DFT results

TiTe2(0001) on MgAl2Se4(0001)
functional: r2SCAN+rVV10
closest atomic contact across the interface: 4.02 Å
interface dipole barrier: 0.164 eV

NdZn(110)/Gd2O3(110) contact
functional: r2SCAN+rVV10 with HSE06 band edges
remark: this method failed a lab check: a barrier's change between two metals on one substrate; 4f levels left out
barrier height ΦBn: 1.10 eV
barrier height ΦBp: 4.29 eV

1T'-MoTe2(001) on rhombohedral MoS2(0001)
functional: r2SCAN+rVV10
remark: this method failed a lab check: work of separation
interface separation energy: 0.290 J/m²

AlF3(01-12) on SnO2(100), fit 2
functional: r2SCAN+rVV10
interface separation energy: 1.41 J/m²
closest atomic contact across the interface: 1.93 Å
interface dipole barrier: 2.01 eV

R-3c LaCuO3(10-14) on Fd-3m Ge(110)
functional: r2SCAN+rVV10 with HSE06 band edges
remark: this method failed a lab check: a barrier's change between two metals on one substrate
barrier height ΦBn: 0.793 eV
barrier height ΦBp: -0.122 eV

PbTiO3/La0.5Bi0.5AlO3 on NaTaO3(001)
functional: a dielectric-dependent hybrid+SOC
band offset VBM(PbTiO3) − VBM(La0.5Bi0.5AlO3): 0.926 eV
calculated Eg(PbTiO3): 2.35 eV
calculated Eg(La0.5Bi0.5AlO3): 4.57 eV

film of BiGaO3(001) on TiO2(112) (I4_1/amd)
functional: r2SCAN+rVV10 with HSE06 band edges
band offset VBM(BiGaO3) − VBM(TiO2): 1.10 eV
band offset CBM(BiGaO3) − CBM(TiO2): 0.446 eV

CdTe(110) on LiO(10-12)
functional: r2SCAN+rVV10
interface separation energy: 0.701 J/m²
closest atomic contact across the interface: 2.27 Å
interface dipole barrier: 0.592 eV

Au(001)/KTaO3(110) (cubic perovskite type) interface
functional: r2SCAN+rVV10 with HSE06 band edges
barrier height ΦBn: 0.0606 eV

R-3m CuAlO2(01-12) on P63/mmc InGaO3(11-20)
functional: r2SCAN+rVV10 with HSE06 band edges
band offset VBM(CuAlO2) − VBM(InGaO3): 2.19 eV
band offset CBM(CuAlO2) − CBM(InGaO3): 2.39 eV

P-3m1 Nd2O2S(01-11) on I-42d MgGeP2(110)
functional: r2SCAN+rVV10
interface separation energy: 0.813 J/m²
closest atomic contact across the interface: 1.74 Å
interface dipole barrier: -1.46 eV

δ-NbN(100)/PbTe(100) contact, fit 2
functional: r2SCAN+rVV10 with HSE06 band edges
remark: this method failed a lab check: a barrier's change between two metals on one substrate
barrier height ΦBp: 0.949 eV

LiCl(100) on Ge(100)
functional: r2SCAN+rVV10
interface separation energy: 0.226 J/m²
closest atomic contact across the interface: 2.85 Å
interface dipole barrier: -0.252 eV

Y2BiO2(101) on Pd4Se(001)
functional: r2SCAN+rVV10
interface separation energy: 2.05 J/m²
closest atomic contact across the interface: 2.21 Å
contact potential across the interface: -0.874 eV

AlZn on amorphous HfO2
functional: r2SCAN with HSE06 band edges
remark: a learned potential made the glass; doubtful
barrier height ΦBp: 4.41 eV

2D heterostructure Mg(OH)2/MoTe2
functional: r2SCAN+rVV10 with HSE06 band edges
band offset CBM(Mg(OH)2) − CBM(MoTe2): 2.70 eV